First-principles data

* SrAgInF6 (space group P42nm): r2SCAN energy above the convex hull 66 meV/atom, E_coh 4.25 eV/atom, calculated density 4.60 g/cm3